MgZnO2 (Pmc21) with Hf on 12.5% of the Zn sites (2.6×10²¹ cm⁻³), ordered alloy, periodic array of neutral dopants, at the undoped r2SCAN lattice, site symmetry m
functional: DFT-r2SCAN
remark: not checked against measurements; the host is distorted throughout the cell
mean radius R_1 of the first coordination shell of Hf: 2.016 angstrom
minimum nearest-neighbor bond length d_min of Hf: 1.937 angstrom
maximum Hf–ligand bond length: 2.075 angstrom
Hf displacement from the substitutional site: 0.22 angstrom
mean radius R_1 of the replaced atom's first coordination shell in the dopant-free host: 1.982 angstrom